DFT results

1. ScZnSi [P-6m2, No. 187], Ge incorporated on the Si sublattice (GeSi), 1 in 12: GGA-PBE lattice constant a 4.195 Å, length of lattice vector c 3.266 Å, average distance from the dopant site to its 3 nearest neighbors 2.458 Å, relative change in volume per atom 0.460 %